Calculated properties

Within LAK on r2SCAN geometries, an O atom (bonded to 3 In and 1 Zn; 2.53 Å from the defect) at an O vacancy (charge +2; the missing O was bonded to 4 In; nearest metals In at 2.1 Å, In at 2.2 Å, In at 2.5 Å, In at 2.6 Å and Zn at 3.4 Å) in amorphous 10:1:1 indium-gallium-zinc oxide (remark: such values missed their lab check; a learned potential made the glass) is found to have a ¹⁷O quadrupole coupling constant (C_Q) of -2.96 MHz.
Bi on Al's site in GaAlSb2 (space group P-4m2) (an ordered alloy) was studied in G0W0@r2SCAN + r2SCAN+rVV10 relaxation energies (remark: spin-orbit coupling matters here, and is left out; a charge may not be stable; not converged with the cell's size; not checked against measurements), where its double donor level (2+/1+) above Ev equals 0.19 eV.
An O atom (bonded to 1 Ga and 3 Zn at 1.94 to 2.22 Å) in amorphous 1:3:6 indium-gallium-zinc oxide (defect-free, quenched sample 5) was studied in LAK on r2SCAN geometries (remark: such values missed their lab check; a learned potential made the glass), where its ¹⁷O quadrupole coupling constant (C_Q) equals 3.11 MHz.
Within r2SCAN + T-matrix and Boltzmann transport, rhenium replacing magnesium in periclase (magnesia) (charge -1, no free-carrier scattering, 1e20 defects/cm³) (remark: this method missed its lab check on dopants that give free carriers; the defect's scattering is probably a little low) is found to have a lattice thermal conductivity κL at 200 K of 42.5 W/(m·K), a lattice thermal conductivity κL at 400 K of 26.0 W/(m·K) and a lattice thermal conductivity κL at 600 K of 18.0 W/(m·K).